DFT results

HgNi₂Sm₂ (Cmmm) | r2SCAN (remark: 4f moments left out) | net magnetization: 0.00 μB per atom
PdAg3 (I4/mmm), (001) surface | r2SCAN | surface energy γ: 1.19 J m-2
InSbTe3 (R3m), neutral Te vacancy, Te-rich | r2SCAN+rVV10 | ΔEf: 1.49 eV
CdAg₂GeTe₂S₂ (C2) | HSE06 | computed electronic band gap: 1.09 eV